Calculated properties

[vdW-DF-cx] orthorhombic NiCr₅Nb₆ (Immm), on the lattice of Nb6Mo5Ni: density of states within about 0.4 eV of the Fermi level = 1.108 states/eV per atom
[vdW-DF3-opt2] tetragonal Ta₄BaC₆ (P4/mmm), on the lattice of BaTa4O6: density of states within about 0.4 eV of the Fermi level = 0.543 states/eV per atom
[HSE06] orthorhombic Pd₅Re₃ (Cmmm): density of states within about 0.4 eV of the Fermi level = 0.848 states/eV per atom
[r2SCAN] orthorhombic Al₅Ag₆Ti (Cmmm), +0.5% biaxial strain in the (001) plane: density of states within about 0.4 eV of the Fermi level = 0.407 states/eV per atom, energy relative to the unstrained cell = 0.263 meV/atom, mean in-plane stress, positive in tension = 0.447 GPa